[rSCAN] cubic Ba2Sb (space group Fm-3m): formation enthalpy = -1.04 eV per atom
[LAK] tetragonal GaRh2Hf (space group I4/mmm): formation enthalpy = -0.97 eV per atom
[PET-MAD-S 1.6+D3(BJ) (machine-learned potential)] monoclinic Hg4CdSSeTe3 (space group Cm): formation enthalpy = -0.30 eV per atom
[PET-OMat-S+D3(BJ) (machine-learned potential)] rhombohedral AsSeBr (space group R3m): formation enthalpy = -0.40 eV per atom
[DFT-PBEsol] rhombohedral Ga2AsTe (space group R-3m): formation enthalpy = -0.15 eV per atom
[PET-OMAD-S (machine-learned potential)] rhombohedral InAgS2 (space group R-3m): formation enthalpy = -0.39 eV per atom
[r²SCAN+rVV10] orthorhombic HfSc2N2 (space group Immm): formation enthalpy = -1.74 eV per atom
[DFT-r2SCAN] Ti2Se (space group P63/mmc): formation enthalpy = -0.82 eV per atom
[DFT-PBEsol] Zr2ZnAl (space group P4/mmm): formation enthalpy = -0.37 eV per atom
[PET-OMAD-S (machine-learned potential)] tetragonal Cs2GeCl5I (space group I4mm): formation enthalpy = -1.39 eV per atom
[MACE-MPA-0 (machine-learned potential)] cubic TiSr2GeO6 (space group Fm-3m): formation enthalpy = -2.86 eV per atom
[SevenNet-0 (machine-learned potential)] rhombohedral AlTi2N (space group R-3m): formation enthalpy = -1.24 eV per atom